Simulation summary

SrPbCuO3 (space group C2/c, No. 15) by AM05 -> density of states within about 0.4 eV of the Fermi level 0.150 states/eV per atom
MgAgSe2O6 (space group C2/m, No. 12) by HSEsol -> density of states within about 0.4 eV of the Fermi level 0.176 states/eV per atom
CaF2-type cobalt disilicide, molybdenum replacing cobalt (Mo_{Co}), 1 of 8 replaced by hybrid DFT (HSE06) -> density of states within about 0.4 eV of the Fermi level 0.179 states/eV per atom
CaCo2SiGe (space group I4mm), In substituting for Ge, 11.1% In by DFT (r2SCAN) -> density of states within about 0.4 eV of the Fermi level 0.449 states/eV per atom
Ti4NbCN4 (space group R-3m), P substituting for N (next to 6 Ti), 25% P by optB88-vdW -> density of states within about 0.4 eV of the Fermi level 0.460 states/eV per atom
YScZn6 (space group P4/mmm, No. 123), neutral zinc vacancy (V_{Zn}) (next to 2 Sc, 4 Y and 8 Zn), cell size N_atoms = 32 by DFT (r2SCAN) -> density of states within about 0.4 eV of the Fermi level 0.305 states/eV per atom
MnCo2Pt5 (space group Fmm2) by DFT (PBEsol) -> density of states within about 0.4 eV of the Fermi level 1.082 states/eV per atom, spin polarisation near the Fermi level -34.21 %, largest spin moment on one atom 3.590 μB
ScPt9Sn2 (space group P4/mmm, No. 123), bismuth replacing tin (Bi_{Sn}), 1 of 4 replaced by optB88-vdW -> density of states within about 0.4 eV of the Fermi level 0.442 states/eV per atom
Pt9Sn2Bi (space group P4/mmm), neutral Sn vacancy, 24-atom cell by DFT (PBEsol) -> density of states within about 0.4 eV of the Fermi level 0.551 states/eV per atom
Li2UN2 (space group P-3m1, No. 164), neutral lithium on the uranium site (Li_{U}), cell size N_atoms = 30 by BLYP -> density of states within about 0.4 eV of the Fermi level 0.542 states/eV per atom, spin polarisation near the Fermi level 60.92 %, net spin moment of the cell 6.985 μB, largest spin moment on one atom 1.836 μB
ThIrSi3 (space group I4mm, No. 107), neutral thorium vacancy (V_{Th}), cell size N_atoms = 25 by TASK -> density of states within about 0.4 eV of the Fermi level 0.288 states/eV per atom
MgY2S3 (space group P-3m1, No. 164), neutral sulfur vacancy (V_{S}) (next to 3 Mg and 3 Y), cell size N_atoms = 24 by DFT (PBEsol) -> density of states within about 0.4 eV of the Fermi level 0.267 states/eV per atom
Zr5Pb3Se (space group P63/mcm, No. 193), sulfur replacing selenium (S_{Se}), 1 of 4 replaced by MS1 -> density of states within about 0.4 eV of the Fermi level 0.494 states/eV per atom
La2Pd4AgSb3 (space group C222, No. 21), arsenic replacing antimony (As_{Sb}) (5-fold site), 1 of 9 replaced by DFT (r2SCAN) -> density of states within about 0.4 eV of the Fermi level 0.393 states/eV per atom
PdCo2NiGe2 (space group P3m1, No. 156) by DFT (PBEsol) -> density of states within about 0.4 eV of the Fermi level 0.759 states/eV per atom, spin polarisation near the Fermi level -11.11 %, largest spin moment on one atom 0.292 μB
Ti2Ni2Ag (space group P4/mbm), Nb substituting for Ti, 1 in 12 by GAM -> density of states within about 0.4 eV of the Fermi level 1.058 states/eV per atom
PtCoO2 delafossite by DFT (LDA) -> density of states within about 0.4 eV of the Fermi level 0.283 states/eV per atom
tetragonal SrCuO2, chromium replacing copper (Cr_{Cu}), 1 of 8 replaced by DFT (PBEsol) -> density of states within about 0.4 eV of the Fermi level 0.262 states/eV per atom, spin polarisation near the Fermi level 38.32 %, net spin moment of the cell 2.93 μB
Sc5Hf3N8 (space group R-3m), B substituting for N (next to 3 Hf and 3 Sc), 1 in 16 by TM -> density of states within about 0.4 eV of the Fermi level 0.169 states/eV per atom
L12 Ni3Ge, niobium replacing germanium (Nb_{Ge}), 1 of 8 replaced by DFT (PBEsol) -> density of states within about 0.4 eV of the Fermi level 0.595 states/eV per atom
platinum digermanide (space group Pnnm, No. 58), zinc replacing platinum (Zn_{Pt}), 1 of 8 replaced by hybrid DFT (HSE06) -> density of states within about 0.4 eV of the Fermi level 0.243 states/eV per atom
Sr2CaPd4In3 (space group C222, No. 21), yttrium replacing strontium (Y_{Sr}), 1 of 6 replaced by hybrid DFT (HSE06) -> density of states within about 0.4 eV of the Fermi level 0.462 states/eV per atom
LiNi2P2 (space group I4/mmm, No. 139), cadmium replacing lithium (Cd_{Li}), 1 of 5 replaced by DFT (PBEsol) -> density of states within about 0.4 eV of the Fermi level 0.488 states/eV per atom
PdNi2Ge2 (space group P1), Au substituting for Pd (12-fold site), 1 in 6 by DFT (PBEsol) -> density of states within about 0.4 eV of the Fermi level 0.432 states/eV per atom
Ti6MnP2 (space group P31m, No. 157), hafnium replacing titanium (Hf_{Ti}) (12-fold site), 1 of 18 replaced by DFT (r2SCAN) (remark: doubtful: the cells may differ in a second way, such as a distortion that only some of them made, so their differences needn't come from the stated change) -> density of states within about 0.4 eV of the Fermi level 0.803 states/eV per atom
CuZn15 (space group P-6m2, No. 187) by DFT (PBEsol) (remark: doubtful) -> density of states within about 0.4 eV of the Fermi level 0.180 states/eV per atom
ThIr2Ge2 (space group P4/nmm) by r²SCAN+SOC -> density of states within about 0.4 eV of the Fermi level 0.473 states/eV per atom
Mo3Ge2Si4 (space group I4/mmm, No. 139), bismuth replacing germanium (Bi_{Ge}), doped with 25% bismuth by AM05 -> density of states within about 0.4 eV of the Fermi level 0.227 states/eV per atom
Ga2NAs (space group R3m) by DFT (LDA) (remark: doubtful) -> density of states within about 0.4 eV of the Fermi level 0.122 states/eV per atom
Cr5S8 (space group C2/m, No. 12) by DFT (PBEsol) (remark: not the ground state) -> density of states within about 0.4 eV of the Fermi level 0.469 states/eV per atom, spin polarisation near the Fermi level 40.04 %, largest spin moment on one atom 2.475 μB
HfCu4Al (space group F-43m) by HISS -> density of states within about 0.4 eV of the Fermi level 0.335 states/eV per atom
In3SbTe2 (space group P-3m1), Se substituting for Te, 1 in 8 by MS-B86bl -> density of states within about 0.4 eV of the Fermi level 0.352 states/eV per atom